First-principles data

formula  system  method  smallest W-W separation within the cluster [Å]  shortest distance to a surface O atom [Å]  Q_Bader of the cluster [e]  net spin magnetization of the cluster by Hirshfeld partitioning [μ_B]  E_adh (vs. isolated cluster at its as-adsorbed geometry, positive if bound) [eV]
a 5-atom W cluster on bare α-Al2O3(0001)  lowest heaped or upright form  r²SCAN+rVV10  2.29  2.11  0.34  1.7  7.28